DFT results

[r2SCAN meta-GGA] MgRhZn₂ [I4/mmm]: modulus of rigidity = 46.1 GPa, E = 123 GPa, Poisson's ratio ν = 0.33, D_calc = 7.51 g cm⁻³, B = 121 GPa, universal anisotropy = 3.4
[r²SCAN+rVV10] Cs₄PtP₂S₈ [P1̄]: modulus of rigidity = 8.4 GPa, E = 21.4 GPa, Poisson's ratio ν = 0.27, D_calc = 3.85 g cm⁻³, B = 14.7 GPa, universal anisotropy = 1.2